DFT results

Co7Ir3 in Amm2 by r²SCAN => energy of the cheapest swap of two unlike atoms -0.13 eV
CdNiSm<sub>4</sub> in F-43m by r²SCAN => energy of the cheapest swap of two unlike atoms 0.94 eV
eta-Zn<sub>2</sub>Mg in P6<sub>3</sub>/mmc by r²SCAN => energy of the cheapest swap of two unlike atoms 1.13 eV
GaLi<sub>5</sub>Ge<sub>2</sub>O<sub>8</sub> in Cc, elements: metals by HSE => energy of the cheapest swap of two unlike atoms 0.94 eV
GeSb<sub>4</sub>Se<sub>4</sub> in P-3m1 by r²SCAN+rVV10 => energy of the cheapest swap of two unlike atoms 0.05 eV
MnCo6Al5 in Cmmm by r²SCAN => energy of the cheapest swap of two unlike atoms 0.10 eV
bct triiron boride by r²SCAN => energy of the cheapest swap of two unlike atoms 2.14 eV
Tb-Co-Bi compound Tb$_{6}$CoBi$_{2}$ in #189 by r²SCAN => energy of the cheapest swap of two unlike atoms 1.31 eV
Co<sub>2</sub>LaGeN in Cmcm by r²SCAN => energy of the cheapest swap of two unlike atoms 1.66 eV
PtNi<sub>4</sub>La in Cmmm by r²SCAN => energy of the cheapest swap of two unlike atoms 0.39 eV
AlGaAsP in R3m by r²SCAN => energy of the cheapest swap of two unlike atoms -0.06 eV
SnLiTe<sub>2</sub> in C2/c by r²SCAN => energy of the cheapest swap of two unlike atoms 0.07 eV
zirconium monogermanide in Pnma by r²SCAN => energy of the cheapest swap of two unlike atoms 4.94 eV
Mn5Ga in Cmmm by r²SCAN => energy of the cheapest swap of two unlike atoms 0.47 eV
AlIn<sub>3</sub>Ni<sub>9</sub>Mn<sub>3</sub> in Pm-3m by r²SCAN => energy of the cheapest swap of two unlike atoms -0.17 eV
Fe<sub>2</sub>B<sub>7</sub> in Pbam by r²SCAN => energy of the cheapest swap of two unlike atoms 2.89 eV
Co<sub>4</sub>ThPr in Pmmm by r²SCAN => energy of the cheapest swap of two unlike atoms -0.03 eV
Al<sub>3</sub>AgAs<sub>2</sub>Te<sub>2</sub> in P-4m2 by r²SCAN => energy of the cheapest swap of two unlike atoms 0.95 eV
scandium disilicide in Cmcm by r²SCAN => energy of the cheapest swap of two unlike atoms 2.87 eV
Cu2SiTe3 in Cc by r²SCAN+rVV10 (remark: another defect is cheaper) => energy of the cheapest swap of two unlike atoms 1.28 eV
In<sub>2</sub>TeSe<sub>4</sub> in I4/m, elements: metals by r²SCAN => energy of the cheapest swap of two unlike atoms 2.04 eV
AlFe<sub>7</sub> in P4/mmm, elements: metals by r²SCAN => energy of the cheapest swap of two unlike atoms -0.11 eV
TiBaTeO<sub>6</sub> in P312, elements: metals by r²SCAN => energy of the cheapest swap of two unlike atoms 0.31 eV
KCuSc2Se4 in Cmcm by r²SCAN+rVV10 => energy of the cheapest swap of two unlike atoms 1.93 eV